First-principles data

Crystal & Space group & Case & Theory & Remark & Result \\
\hline
Bi2Sb4Se6Te3 & C2/m & - & PET-OMat-S+D3(BJ) (machine-learned potential) & without LO-TO splitting & highest phonon wavenumber at q = 0 (without LO–TO splitting) 177 cm^-1 \\
layered lithium cobalt oxide & - & Pb dopant on a Co site, under +2% of biaxial strain in the (0001) plane, 1 in 13 & GGA-PBE & doubtful: the moment doesn't fit the electron count, so bands are partly filled on this k-mesh & calculated largest gap near E$_{F}$ 0.843 eV; calculated HOMO-LUMO energy gap ΔE$_{HL}$ 0.000 eV \\
trigonal Bi$_{3}$TeSe$_{2}$ & No. 156 & neutral vacant Bi site (site 6 of 6), 36-atom cell, from the pure elements & LDA & doubtful & formation energy E$_{f}$ 2.4 eV \\
w-BN & P63mc & neutral O interstitial, 36-atom cell, B-rich & SevenNet-0+D3(BJ) (machine-learned potential) & - & formation energy E$_{f}$ 4.7 eV \\
tetragonal BaAl$_{4}$(100) & No. 139 & 13.6 Å film & GGA-PBE & - & calculated bandgap energy 0.0 eV \\
GeO$_{2}$ (germanium dioxide) & - & (001) surface slab, about 11 Å thick, with Se for the outermost O & r²SCAN & - & electron affinity 5.0 eV \\
trigonal WSi$_{2}$C$_{3}$ & No. 156 & - & GGA-PBE & - & electronic density of states near the Fermi level (within about 0.4 eV) 0.299 states/eV per atom \\
monoclinic ZrPtSe$_{2}$Te$_{2}$ & No. 6 & - & PBE+D3(BJ) & - & mean interlayer spacing ⟨d⟩ 5.873 angstrom \\